Calculated properties

At the revPBE level, ordered ZnS₀.₅Se₀.₅ in No. 115 shows an average volume per atom of 23.1 Å³ per atom.